Calculations on CsAlS2 (space group C2/c) with DFT (r2SCAN) yield an enthalpy of formation of -1.56 eV atom⁻¹.
Calculations on La2NbCo3Be12 (space group P6/mmm) with DFT (r2SCAN) yield an enthalpy of formation of -0.11 eV atom⁻¹.
With r²SCAN+rVV10, we obtain for GaBeAsTe (space group #156) an enthalpy of formation of -0.43 eV atom⁻¹.
With r²SCAN+rVV10, we obtain for Bi17K15O32 (space group #5) an enthalpy of formation of -1.48 eV atom⁻¹.
With r²SCAN+U, we obtain for Ni2O3 (space group #10) an enthalpy of formation of -0.92 eV atom⁻¹. In the lab, Ni2O3 (phase not stated) shows a formation enthalpy of -489.5 kJ/mol.
With DFT (r2SCAN), we obtain for RbGeSbO5 (space group #33) an enthalpy of formation of -1.83 eV atom⁻¹.
Calculations on IrSiSe (space group #14) with DFT (r2SCAN) yield an enthalpy of formation of -0.65 eV atom⁻¹.
Calculations on TiCs2O3 (space group #64) with DFT (r2SCAN) yield an enthalpy of formation of -2.62 eV atom⁻¹.
With DFT (r2SCAN), we obtain for Ga2Ge2Se (space group #141) an enthalpy of formation of -0.26 eV atom⁻¹.
Calculations on Sb2Se2S (space group Pnma) with r²SCAN+rVV10 yield an enthalpy of formation of -0.29 eV atom⁻¹.
With DFT (r2SCAN), we obtain for AuSbS2 (space group #152) an enthalpy of formation of -0.16 eV atom⁻¹.
With DFT (PBEsol), we obtain for W9O22N2 (space group #65) an enthalpy of formation of -2.02 eV atom⁻¹.
With DFT (r2SCAN), we obtain for CaNi8F24 (space group Pm-3) an enthalpy of formation of -2.19 eV atom⁻¹.
Calculations on SnTi2BaO6 (space group #160) with r²SCANh yield an enthalpy of formation of -2.93 eV atom⁻¹.
Calculations on Mo3TiN4 (space group #42) with DFT (r2SCAN) yield an enthalpy of formation of -0.86 eV atom⁻¹.
Calculations on BePO2N (space group #4) with DFT (r2SCAN) yield an enthalpy of formation of -2.08 eV atom⁻¹.
With r²SCAN0, we obtain for AlCsO2 (space group #227) an enthalpy of formation of -2.81 eV atom⁻¹.
Calculations on Ga5Al3O12 (space group P1) with hybrid DFT (HSE06) yield an enthalpy of formation of -2.40 eV atom⁻¹.
With DFT (r2SCAN), we obtain for Sn2Rb2Te3 (space group #199) an enthalpy of formation of -0.66 eV atom⁻¹.
Calculations on LiNb3 (space group P4/mmm) with DFT (PBEsol) yield an enthalpy of formation of 0.09 eV atom⁻¹.
Calculations on BiOF2 (space group #2) with HSE06+D3 yield an enthalpy of formation of -1.63 eV atom⁻¹.
Calculations on In2Ni3Se (space group #187) with r²SCAN+rVV10 yield an enthalpy of formation of -0.18 eV atom⁻¹.
Calculations on NiCo3Si8 (space group #221) with DFT (r2SCAN) yield an enthalpy of formation of -0.42 eV atom⁻¹.
Calculations on NaInP (space group C2/m) with DFT (r2SCAN) yield an enthalpy of formation of -0.45 eV atom⁻¹.